{"formula": "HgGa2S2Se2", "sg": "C2", "xc": "PET-OMat-S (machine-learned potential)", "volume [Å³/atom]": 25.5}
{"formula": "Cd3ZnSTe3", "sg": "R3m", "xc": "HSE06", "lowest optical phonon at the zone centre (negative if imaginary) [cm⁻¹]": 26.76}
{"formula": "Ti6ZnAl", "sg": "Pm-3", "xc": "HSEsol", "bulk modulus [GPa]": 125}
{"formula": "SrNiAuCd", "sg": "R3m", "case": "on the lattice of SrNiAuZn", "xc": "HSE06", "density of states within about 0.2 eV of the Fermi level [states/eV per atom]": 0.317, "mean Fermi velocity [10⁵ m/s]": 7.242}
{"formula": "VPd2Cu", "sg": "No. 123", "xc": "PBEsol", "elastic constant C13 [GPa]": 161.3, "elastic constant C33 [GPa]": 266.7, "elastic constant C44 [GPa]": 111.5, "Poisson's ratio (Hill average)": 0.320, "longitudinal speed of sound in a polycrystal [km/s]": 5.500, "transverse speed of sound in a polycrystal [km/s]": 2.828}
{"formula": "SrFeN", "sg": "No. 129", "xc": "MACE-MPA-0 (machine-learned potential)", "remark": "doubtful: it relaxed to a cell whose proportions differ from the given one's by over 8%", "formation energy [eV/atom]": -0.24}
{"formula": "MgRh3B", "sg": "Amm2", "xc": "HSE06", "density of states within about 0.2 eV of the Fermi level [states/eV per atom]": 0.544}
{"formula": "Sr2CuO2Cl", "sg": "No. 166", "xc": "DD-PBE0", "calculated smallest direct gap [eV]": 5.216}
{"formula": "YCu5Sb", "sg": "P4/mmm", "xc": "v2-sregTM", "density of states within about 0.2 eV of the Fermi level [states/eV per atom]": 0.509}
{"formula": "Tl2AsPF8", "sg": "No. 5", "xc": "PBEsol", "formation energy [eV/atom]": -2.06}
{"formula": "Cd2Hg2ZnSe5", "sg": "No. 8", "xc": "revPBE0", "calculated band gap [eV]": 1.48}
{"formula": "ZrNiCuAl", "sg": "No. 187", "xc": "PBEsol", "remark": "without LO-TO splitting", "highest zone-center phonon frequency [cm-1]": 342}
{"formula": "CaV2PdO8", "sg": "No. 147", "xc": "TASK", "hole mass (harmonic mean over directions) [m_e]": 4.092}
{"formula": "CdI2-type SiS2", "sg": "P-3m1", "case": "+2.4% shear strain between [11-20] and [0001]", "xc": "optB88-vdW", "calculated band gap [eV]": 1.36}
{"formula": "HfSn2", "sg": "No. 63", "case": "-2.25% biaxial strain in the (001) plane, other dimensions held", "xc": "PBEsol", "lowest optical phonon at the zone centre (negative if imaginary) [cm⁻¹]": 68.37}
{"formula": "Ti2Nb3CN4", "sg": "No. 187", "xc": "r2SCAN", "remark": "without LO-TO splitting", "highest zone-center phonon frequency [cm-1]": 650}